Compound, Symmetry, Case, Theory, Remark, Result
"hydroxylated α-cristobalite SiO2(101) (single silanols, 4.9 OH/nm²)", -, "N atom (in C5H15N2Si; bonded to 2 C and Si; accepting an H bond from O) of the adsorbed product of the step O-H* + SiMe2(NMe2)2 → O-SiMe(NMe2)2* + CH4, surface coverage 0.61 nm⁻²", r2SCAN on r2SCAN+rVV10 geometries, the product may have lower forms, Q_Bader of N (ground state) -1.52 e; Bader charge of N with the core hole (hole charge included) -1.33 e; Bader electrons gained by the adsorbate upon core-hole creation (overestimates the charge transfer) 0.12
"H-covered Si(111) at 2.6 H atoms/nm², starting from the clean (2×2) reconstruction with adatoms and rest atoms", -, "reaction 1/2 H2(g) → H(surface), surface unit cell of 1.53 nm²", rev-vdW-DF2//r2SCAN+rVV10, "r2SCAN+rVV10 missed its lab check on metals; a rebuilt layer, which a real surface needn't reach", "mean reaction energy between zero coverage and this coverage -0.88 eV; avg. reaction energy, initial coverage 1.3 nm⁻², final coverage as stated -1.00 eV"
Si(OEt)4 adsorbed on β-Si3N4(0001) with 6.0 OH and 6.0 NH per nm², -, "non-dissociative adsorption, θ = 0.67 nm⁻²", ωB97M-V//r2SCAN+rVV10, "not checked against measurements; the surface is metastable, as it has a lower form", "E_slab+ads − E_slab − E_ads,free -1.26 eV"
Ru2Si, Pnma, chlorine interstitial (Cl_{i}), RPBE + defect scattering theory, not checked against measurements; a host atom left its site as it relaxed, isotropic average of the dilute-limit defect resistivity per at.% 52.9 μΩ cm per at.%
NiAl, Pm-3m, "freestanding (110) thin film (t = 4.05 nm), 20 monolayers", r2SCAN meta-GGA, -, Fermi-level DOS per atom 0.405 states/(eV atom)
ordinary Al–O bond in the vicinity of the interface of amorphous Al2O3 on amorphous InGaZn4O7, -, "0.9 Å into the amorphous Al2O3 from interface 1, total charge 0, reaction: Al-O + H2 → Al-H + H-O", HISS, one path at one site in one model; not checked against measurements, apparent activation energy relative to the separated neutral site and gas-phase H2 2.09 eV; relative energy of the final state (zero: separated neutral site and H2 gas molecule) 1.61 eV
InGaZnO4 in the amorphous phase, -, "Zn atom (bonded to 3 O and 1 H; to 4 O without the defect; 1.71 Å from the defect) at an O vacancy holding one H (charge +1; as H on metal; the missing O was bonded to 1 Ga and 3 Zn; nearest metals Zn at 1.8 Å, Zn at 1.9 Å, Zn at 2.6 Å, Ga at 3.0 Å and In at 3.4 Å)", LAK on r2SCAN geometries, "such values missed their lab check; a learned potential made the glass; the sign means little, as η is near 1", zinc-67 quadrupolar coupling C_Q 14.8 MHz
surface dissociation step AlH2(CH3)* + * → AlH(CH3)* + H* on Al/Co-terminated CoAl(110), -, -, harmonic transition-state theory on rev-vdW-DF2, this method missed its lab check on barriers, "log10 of the rate constant of the forward reaction in s⁻¹ at 200 °C 13.0; log10 of the rate constant of the forward reaction in s⁻¹ at 300 °C 13.1; log10 of the rate constant of the forward reaction in s⁻¹ at 400 °C 13.1; 300 °C reverse rate constant per site at unit coverages, log10(k/s⁻¹) 11.9; base-10 logarithm of the reactive sticking coefficient at 300 °C 0.0"
Co at the (10-12)[1-210] symmetric tilt grain boundary of hcp Ru, -, solute concentration at the boundary of 1 atom/0.69 nm², r2SCAN meta-GGA, only its sign was checked against measurements, "Δ(2γ_int) per solute atom in the Rice-Wang model, solute at its most stable site on either fracture surface (negative = embrittling) -0.11 eV; solute-induced change in work of separation, with the solute at its most stable site on either fracture surface -0.03 J m⁻²"
HfF4(s), C2/c, etch reaction HfF4(s) + 2 HBr(g) → HfF2Br2(g) + 2 HF(g), rev-vdW-DF2//r2SCAN+rVV10, only r2SCAN+rVV10 has a lab check's verdict, overall reaction energy per atom removed 2.42 eV
SiH2Cl2 on the bare tungsten (110) surface, -, "coverage 0.88 per nm², reacted: split into SiH2 (on W) and 2 × Cl (on W), 2 Si-Cl bonds opened", rev-vdW-DF2, the same calculation in r2SCAN+rVV10 missed its lab check; other products may be lower, reactive adsorption energy from the gas (negative if exothermic) -4.23 eV
reaction Mo((CH3)3CN)2(N(CH3)2)* → Mo((CH3)3CN)2* + N(CH3)2* on Mo(321), -, -, r2SCAN+rVV10//rev-vdW-DF2, the same calculation in rev-vdW-DF2 missed its lab check, "intrinsic activation energy of the surface step, from the adsorbed reactant 0.59 eV"
gaseous CF3CH2, -, "name: 2,2,2-trifluoroethyl radical", CCSD(T)//ωB97X-D3(BJ), not checked against measurements, IP_vert 10.75 eV; IP_ad (cation rearranges during geometry optimization) 9.03 eV; vertical electron affinity 0.97 eV; VDE (anion) 2.04 eV
Ta2B, I4/mcm, -, rev-vdW-DF2, not checked against measurements; has imaginary modes, formation enthalpy at 298 K including harmonic vibrational contributions -0.540 eV atom⁻¹
amorphous In-Zn oxide (In:Zn = 5:1), -, "O atom (bonded to 5 In; 2.93 Å from the defect) at interstitial H (charge -1; as a hydroxyl; nearest metals In at 2.6 Å, In at 2.7 Å, In at 2.8 Å, In at 2.9 Å and In at 2.9 Å)", r2SCAN meta-GGA, "such values missed their lab check; a learned potential made the glass; it may ionize in a larger cell; metals trap two of the electrons, and in HSE06 such forms are almost never as stable as charge +1; includes a lasting rearrangement of the glass", C_Q(¹⁷O) -1.82 MHz; electric field gradient asymmetry parameter 0.36
(211) twin plane in monoclinic HfO2, -, -, DFT (PBEsol), "from thin grains and few k-points, so it can be tenths of an eV off; the two grains' band edges are offset, which narrows the gap; may depend on the cell's size", highest occupied level minus bulk valence band maximum 0.17 eV; lowest empty level relative to the bottom of the bulk conduction band 0.14 eV
normal O site near the interface of an amorphous HfO2 film on amorphous InGaZnO4, -, "0.7 Å into the amorphous InGaZnO4 from interface 1, total charge +1, reaction: O-H → H on another O, sought towards the channel's middle", r2SCAN + harmonic transition-state theory, one path at one site in one model; only H's modes are counted; no tunnelling; not checked against measurements, "forward-rate isotope ratio, H over D, at T = 125 °C 2.9; forward-rate isotope ratio, H over D, at T = 400 °C 2.0; reverse H/D kinetic isotope effect at 125 °C 3.7; reverse H/D kinetic isotope effect at 400 °C 2.4"
an O vacancy in amorphous In-Ga-Zn oxide (In:Ga:Zn = 3:2:1), -, 174-atom sample no. 5, DD-PBE0 + transition-state theory with r2SCAN prefactors, a learned potential made the glass; not checked against measurements, "common logarithm of the defect's diffusion coefficient in cm² s⁻¹, charge state +2, 100 °C -19.0; common logarithm of the defect's diffusion coefficient in cm² s⁻¹, charge state +2, 200 °C -15.3; common logarithm of the defect's diffusion coefficient in cm² s⁻¹, charge state +2, 300 °C -12.8; common logarithm of the defect's diffusion coefficient in cm² s⁻¹, charge state +2, 400 °C -11.1"
the gas-phase dissociation GaMe2(OH)⁺ → GaMe2 + OH⁺, -, -, ωB97M-V//ωB97X-D3(BJ), not checked against measurements, fragmentation energy at 0 K 8.48 eV
"amorphous mixed oxide of indium, gallium and zinc in the atomic proportions 2:1:1", -, "O atom (bonded to 2 In and 1 Ga; 3.68 Å from the defect) at interstitial H (charge -1; as H on metal; nearest metals In at 1.8 Å, Ga at 2.6 Å, Zn at 2.7 Å, Zn at 2.7 Å and In at 2.7 Å)", r2SCAN meta-GGA, such values missed their lab check; a learned potential made the glass; usually not the lowest form at this charge; includes a lasting rearrangement of the glass, C_Q(¹⁷O) 5.02 MHz; electric field gradient asymmetry parameter 0.85
otherwise H-covered 4H-SiC(000-1) with bilayer steps, -, "gain peak (mostly the Si-H stretch of SiH3 bonded to Si) in the infrared difference spectrum (after less before, reacting groups only, field normal to the surface, 20 cm-1 line width) of the step SiH4(g) → SiH3* + H* (at an atom of a step's edge and the lower terrace's nearest (bare Si and bare C); with very narrow terraces), 2.6 nm² supercell", r2SCAN+rVV10, not checked against measurements; the product may have lower forms, "IR band strength gained per cell, quoted for a single line with the same peak height 51 km/mol"
gaseous AsS2⁻, -, "singlet, anion of: arsenic disulfide", ωB97X-D3(BJ), -, zero-point energy 0.077 eV
bixbyite In2O3, Ia-3, "nickel replacing indium (NiIn), In site with 6 O ligands, mean bond length 2.18 Å, net spin moment 1 μB when the charge is 0 and 2 μB when it is -1", r2SCAN meta-GGA, such energies were too low in their lab check, vertical photoionization energy for electron emission from charge state -1 1.20 eV
an isolated pair of neutral H and Ca atoms, -, lowest electronic state found, scalar-relativistic r2SCAN, -, HOMO eigenvalue at an interatomic distance of 0.05 Å -3.81 eV; HOMO eigenvalue at an interatomic distance of 0.07 Å -3.83 eV; HOMO eigenvalue at an interatomic distance of 0.1 Å -3.77 eV; HOMO eigenvalue at an interatomic distance of 0.125 Å -2.22 eV; HOMO eigenvalue at an interatomic distance of 0.15 Å -3.85 eV; HOMO eigenvalue at an interatomic distance of 0.2 Å -3.58 eV
solid Hf(C5H4tBu)2Cl2, -, "molecular crystal, space group P21, 2 formula units per primitive cell, hypothetical packing copied from the Ti analogue", rev-vdW-DF2, this method missed its lab check on differences between like compounds; this functional's sublimation energies depend on the pseudopotentials, "sublimation energy at 0 K without ZPE 142.1 kJ mol⁻¹; molar enthalpy of sublimation at T = 298 K, taken as the electronic sublimation energy minus 2RT 137.1 kJ mol⁻¹; crystal dissociation energy into unrelaxed monomers 146.3 kJ mol⁻¹; ΔE_relax (isolated molecule, crystal geometry → optimized geometry) -4.2 kJ mol⁻¹"
cubic CaF2, -, "migration of the Cu_{Ca}–V_{Ca} pair, path: the lowest for long-range travel, charge -2", DFT (PBEsol), a rival form or path lies close; not checked against measurements, migration volume (positive if pressure raises the barrier) 10.9 Å^3
(100) LiF, -, "reaction Li* + F* + 2 NH3(g) → Li vacancy + LiF(NH3)2(g) at a top Li atom (originally bonded to 5 F), surface unit cell of 1.18 nm²", RPBE//r2SCAN+rVV10, not checked against measurements, overall reaction energy per atom removed 1.88 eV
ZnSe, F-43m, "vacancy-type Frank partial dislocation, b = 1/3⟨111⟩, line direction ⟨110⟩, stacking fault on (111), lowest-energy core structure found, dislocation dipole array with core separation 17 Å", r2SCAN meta-GGA, not checked against measurements, "minimum bond angle at the Zn core 59 degrees; θ_max at the Zn core 147 degrees; lower bound of the signed atomic volume change (Voronoi, vs. bulk) at the zinc core -8.7 %; max. ΔV/V_bulk of the atomic Voronoi cells at the Zn core 24.4 %"
a-GaZnO (Ga:Zn = 1:5), -, "O atom (neighbours Ga at 1.78 Å (which has 4 O), Ga at 1.83 Å (4 O), Zn at 2.00 Å (4 O)), pristine structure from quench run 1", LAK ΔSCF on r2SCAN geometries, not checked against measurements; a learned potential made the glass, O 1s core-level shift (CLS) from the mean O binding energy in the pristine film 0.49 eV
"wz-GaN:Zn,Hf with 4.17% Zn and 4.17% Hf as percentages of all cation sites", -, "zero external stress, random alloy modelled by one Ga44Zn2Hf2N48 SQS", r2SCAN+rVV10, this method missed its lab check, "electronic dielectric constant in the basal plane 5.50; ε_∞,∥ 5.69"
a-InZnO (In:Zn = 1:3), -, "O atom (bonded to 2 In and 2 Zn; 3.90 Å from the defect) at an O vacancy holding two H (charge 0; as two H on metals; the missing O was bonded to 1 In and 3 Zn; nearest metals Zn at 2.1 Å, Zn at 2.1 Å, Zn at 2.3 Å, In at 2.3 Å and Zn at 3.2 Å)", LAK on r2SCAN geometries, such values missed their lab check; a learned potential made the glass, C_Q(¹⁷O) -2.33 MHz
bare Cu(111) surface, -, "reaction [C5H7O2]* + Ta(NMe2)5 → NMe2* + [C5H7O2]Ta(NMe2)4* (Ta(NMe2)5 = pentakis(dimethylamido)tantalum) at a full inhibitor layer of acetylacetone (enol) (bound by Hacac → C5H7O2* + ½ H2; 2.7 per nm²), 1.48 nm² surface unit cell", r2SCAN+rVV10, "not checked against measurements; from a constrained structure, not a true saddle", "E_TS relative to the separated reactants 0.88 eV; E_TS − E_IS, with the adsorbed state as initial state (IS) 1.57 eV"